First-principles data

We ran r2SCAN+rVV10 on WLa2Te6O18 [P3c1, No. 158] and found that its shear elastic modulus is 32.7 GPa, its tensile modulus is 82.9 GPa, its Poisson's ratio is 0.27, its theoretical density is 6.25 g cm⁻³, its incompressibility K is 57.3 GPa and its universal elastic anisotropy index is 1.4.